Simulation summary

Within r2SCAN+rVV10, an F atom (bonded to C; one of 2 alike) of intact adsorbed CHF3 on clean α-Al2O3(0001) (0.73 nm⁻² coverage) is found to have an internuclear distance of the fluorine-carbon bond of 1.31 Å and a Δz above the uppermost heavy atom of the adsorbate-free surface of 2.8 Å.
Within r2SCAN+rVV10, an F atom (bonded to C; one of 6 alike) of intact adsorbed hexafluoroacetylacetone (enol) on Ru(0001), with a quarter layer of O in hcp hollows (2×2) (coverage 0.99 per nm²) is found to have an internuclear distance of the fluorine-carbon bond of 1.34 Å and a Δz above the uppermost heavy atom of the adsorbate-free surface of 2.8 Å.
An F atom (in C2F3O2; bonded to C; one of 3 alike) of the adsorbed product of the step OH* + CF3COOH → O2CCF3* + H2O on TiO2(001) (anatase, hydroxylated, terminal OH at 4.7 nm⁻²) (0.78 nm⁻² coverage) was studied in r2SCAN+rVV10 (remark: the real surface's full reconstruction is left out; the product may have lower forms), where its internuclear distance of the fluorine-carbon bond equals 1.33 Å and its Δz above the uppermost heavy atom of the adsorbate-free surface equals 2.8 Å.
Vanadium (V, which isn't a vacancy) on Si's site next to interstitial F in 4H-SiC (P63mc) (4H polytype, charge +1, Cs symmetry) was studied in PBEsol at r2SCAN's lattice (remark: further local modes may be missing), where its d(F–C) at the defect equals 1.454 Å.